Simulation summary

NpTaO5 (C2/c) by r2SCAN => total magnetic moment per atom 0.00 μB/atom
BBr3C2Gd4 (P2_1/m) by r2SCAN => total magnetic moment per atom 2.86 μB/atom
F5MoPb (C2/c) by r2SCAN+U => total magnetic moment per atom 0.00 μB/atom
Fe3Nb2Zn (P6_3/mmc) by r2SCAN => total magnetic moment per atom 0.00 μB/atom
B2CoO6Si (R-3) by r2SCAN+U => total magnetic moment per atom 0.30 μB/atom
C22H16CoN14S2 (P-1) by r2SCAN+rVV10 => total magnetic moment per atom 0.05 μB/atom
Ge2Hf3Mn3Si (P-62m) by r2SCAN => total magnetic moment per atom 0.90 μB/atom
Cu2EuKTe4 (P4mm) by r2SCAN+rVV10 => total magnetic moment per atom 0.85 μB/atom
Co2YZn3 (Imma) by r2SCAN => total magnetic moment per atom 0.41 μB/atom
perovskite iron(II) titanate (Pnma) by r2SCAN+U => total magnetic moment per atom 0.00 μB/atom
Li2MgCr3(SO4)6 (P1) by r2SCAN+U => total magnetic moment per atom 0.28 μB/atom
Gd2Cu(SeO3)4 (P21/c) by r2SCAN+U => total magnetic moment per atom 0.68 μB/atom
CoO6PtSr3 (C2/c) by r2SCAN+U => total magnetic moment per atom 0.27 μB/atom
Co5MgSc12 (Immm) by r2SCAN => total magnetic moment per atom 0.00 μB/atom
B6Fe2Gd5 (R-3m) by r2SCAN => total magnetic moment per atom 2.72 μB/atom
Fe3Hf4Ir (Pmmm) by r2SCAN => total magnetic moment per atom 0.00 μB/atom